DFT results

At the DFT-r2SCAN level, Sr2ScVO6 (space group P21/c) shows a magnetic moment of 0.0 μB/atom.

According to DFT-PBE, Cr3WO8 (space group Cmmm) has a magnetic moment of 0.7 μB/atom.